{"formula": "the aqueous conversion of [Pt(C2H4NO2)(OH)(H2O)] (square planar, singlet, ligand bound by 1 amine N and 1 carboxyl O) to [Pt(C2H4NO2)(OH)(H2O)2] (square planar, singlet, ligand bound by 1 amine N)", "case": "balanced by liquid water; ligand, in any protonation state: glycinate", "xc": "PBE0-D3(BJ)/SMD//B3LYP-D4 with no outer waters", "remark": "not checked against measurements", "standard Gibbs free energy change at 25 °C [kJ/mol]": 35.3}